Computed values

At the HSE06 level, Li7 Mn9 O32 Rh7 (R3m) (element: Li) shows an avg. E_bind per Li atom of 4.82 eV, an average voltage for complete lithium deintercalation of 4.82 V, a Li-induced volumetric strain with respect to the empty framework of -0.1 % and a theoretical band gap after complete Li removal of 1.36 eV.